First-principles data

r²SCAN gives BaNiAuGa$_2$ (P4/nmm) an EFG tensor eigenvalue V$_{zz}$ for Au of -2.00 ×10²¹ V/m², a η of the EFG at Au of 0.00, an Au quadrupolar coupling constant C$_Q$ (absolute value) of 26.5 MHz and a highest zero-field quadrupole resonance frequency of the Au nuclei of 13.3 MHz.

r²SCAN predicts that Sr2AuO2F (R-3m) has an EFG tensor eigenvalue V$_{zz}$ for Au of -48.2 ×10²¹ V/m² and a η of the EFG at Au of 0.00.

r²SCAN predicts that SrIrGa (P4/nmm) has an EFG tensor eigenvalue V$_{zz}$ for Ir of 25.6 ×10²¹ V/m² and a η of the EFG at Ir of 0.00.

r2SCAN+rVV10 predicts that CsAg$_2$AuS$_2$ (C2/m) has an EFG tensor eigenvalue V$_{zz}$ for Au of -49.5 ×10²¹ V/m², a η of the EFG at Au of 0.08, an Au quadrupolar coupling constant C$_Q$ (absolute value) of 655 MHz and a highest zero-field quadrupole resonance frequency of the Au nuclei of 328 MHz.